Task: estimate the GGA-PBEsol result for the Ti2ZnSi(110) surface in Pmmm, No. 47 (4.5 Å film).
Answer: workfunction 4.60 eV

Q: What does GGA-PBEsol give for the MgCuAs(001) surface in P4/nmm, No. 129 (12.5 Å film)?
A: The workfunction is 3.26 eV.

Task: estimate the GGA-PBEsol result for a thin film exposing the (0001) face of Fe3Ni2 (about 8 Å thick ({111} on the underlying cubic axes), with W for the outermost Fe).
Answer: workfunction 3.80 eV

Task: estimate the GGA-PBE result for the (11-20) surface of TiAs in P63/mmc (3.6 Å film).
Answer: workfunction 4.81 eV

Q: What does r²SCAN give for the Ni2GeSi(010) surface in P21/m, No. 11 (8.5 Å film)?
A: The workfunction is 4.80 eV.

Task: estimate the HSE result for a thin film exposing the (10-11) face of Sb (elemental antimony) (about 11 Å thick, with Bi for the outermost Sb) (remark: doubtful: this k-mesh is coarse for a metal).
Answer: workfunction 4.19 eV

Task: estimate the r²SCAN result for the NiCu5(010) surface in C2/m, No. 12 (15.1 Å film).
Answer: workfunction 4.39 eV

Task: estimate the LDA result for the α-nickel monosulfide(10-10) surface (12.0 Å film).
Answer: workfunction 5.38 eV

Task: estimate the GGA-PBE result for the Pt3Au(001) surface in C2/c, No. 15 (4.6 Å film).
Answer: workfunction 5.61 eV

Q: What does r²SCAN give for a thin film exposing the (001) face of YN (yttrium mononitride) (about 7 Å thick, with In for the outermost Y) (remark: doubtful)?
A: The workfunction is 4.88 eV.

Task: estimate the GGA-PBE result for a thin film exposing the (001) face of HfC (hafnium monocarbide) (about 12 Å thick, with Ti for the outermost Hf).
Answer: workfunction 4.84 eV

Q: What does GGA-PBE give for the rock-salt cadmium(II) oxide(001) surface (12.0 Å film) (remark: doubtful)?
A: The workfunction is 4.93 eV.

Task: estimate the GGA-PBE result for the C54 titanium digermanide(001) surface (11.0 Å film).
Answer: workfunction 4.09 eV

Task: estimate the LDA result for a (111)-oriented surface of Ag (elemental silver) in Fm-3m, No. 225 (4.8 Å film).
Answer: workfunction 4.97 eV
As measured, it has a work function of 4.5 eV (single crystal, (111) face, 298 K, UPS secondary electron cutoff).

Task: estimate the GGA-PBE result for a 2D slab of ZrSeTe in P3m1, No. 156 (3 layers) (remark: doubtful).
Answer: workfunction 4.94 eV

Q: What does GGA-PBE give for the SrPdPtAs2(110) surface in P4/nmm, No. 129 (6.6 Å film)?
A: The workfunction is 3.92 eV.